Computed values

| Compound | System | Method | Remark | Mixing energy relative to isostructural GaSe and GaTe sheets [meV/atom] |
|---|---|---|---|---|
| Ga6Te5Se | two-dimensional crystal | LDA | doubtful: it includes the strain energy of another functional's geometry | 5.620 |